Simulation summary

We ran MACE-MPA-0 (machine-learned potential) on CoPt3Cu5 (space group Fmm2, #42) and found that its heat of formation is -0.07 eV per atom.

We ran PET-OMat-S (machine-learned potential) on SrLaAuGe (space group F-43m, #216) and found that its heat of formation is -0.73 eV per atom.